First-principles data

Q: What does RPBE//rev-vdW-DF2 give for *WCl2 → *WCl + *Cl over W(110) (remark: this method puts whole depositions too far uphill)?
A: The reaction energy at infinite separation of the adsorbed species is -0.10 eV.

Task: estimate the r2SCAN+rVV10 result for the reaction Hf(NMe2)4 → C8H23HfN4* + H* (by C-H scission; Hf(NMe2)4 = tetrakis(dimethylamido)hafnium) on clean (111) face of CoSi2 exposing a Si-Co-Si triple layer (1.10 nm² periodic slab model) (remark: not checked against measurements).
Answer: ΔEr for forming the adsorbed products from the non-interacting reactants -2.96 eV

Task: estimate the rev-vdW-DF2 result for the elementary step Me-amd_ads + H2O_ads → HMe-amd_ads + OH_ads on the (0001) facet of Ru (HMe-amd: N,N'-dimethylacetamidine, Me-amd: N,N'-dimethylacetamidinate) (remark: not checked against measurements).
Answer: reaction energy at infinite separation of the adsorbed species -0.18 eV

Task: estimate the rev-vdW-DF2 result for the reaction Al(Me-amd)(CH3)2* → Al(CH3)2* + Me-amd* on Al/Rh-terminated RhAl(110) (Me-amd: N,N'-dimethylacetamidinate) (remark: this method puts whole depositions too far uphill).
Answer: reaction energy at infinite separation of the adsorbed species 0.12 eV